First-principles data

| Crystal | Space group | Case | Theory | Remark | Result |
|---|---|---|---|---|---|
| beta-Si₃N₄ | P6₃/m, hexagonal | hydrogen-silicon pair (Hᵢ–Si_{N}), charge 0, on the N site with 3 Si at 1.73 to 1.74 Å, atom: N with 3 Si at 1.76 Å, 4.7 Å from the defect | HSE06 ΔSCF on r²SCAN geometries | such values missed their lab check | N 1s binding energy shift with respect to the corresponding site in the pristine bulk 0.35 eV; N 1s XPS chemical shift vs. the mean of all nitrogen sites in the defect-free crystal 0.45 eV |
| amorphous SiO2 with 4.1 Si-CH3 per nm² | - | N atom (in a molecule with no bond to the surface; bonded to 2 C and Zr; one of 3 alike) of intact adsorbed ZrCp(NMe2)3, coverage 0.69 per nm² | HSE06 ΔSCF on r²SCAN+rVV10 geometries | not checked against measurements; one small patch, and a learned potential made the glass | ΔE_B(N 1s) vs. gas-phase CpZr[N(CH3)2]3 (N bonded to 2 C and Zr) -0.53 eV |
| GaN | - | oxygen-aluminum pair (O_{N}–Al_{Ga}), charge +1, atom: N with 1 Al at 1.87 Å and 3 Ga at 1.96 to 1.97 Å, 1.9 Å from the defect | HSE06 ΔSCF on r²SCAN geometries | such values missed their lab check | N 1s core-level shift relative to the perfect crystal 0.34 eV |
| bare monoclinic HfO2(-111) | - | N atom (bonded to 2 C and Hf, and to Hf of the surface; N-C 1.47 Å, N-Hf 2.28 Å, N-surface Hf 2.29 Å) of intact adsorbed HfCp(NMe2)3, coverage 0.76 per nm² | HSE06 ΔSCF on r²SCAN+rVV10 geometries | not checked against measurements | N 1s core-level shift relative to N bonded to 2 C and one Hf in gas-phase CpHf(NMe2)3 0.07 eV |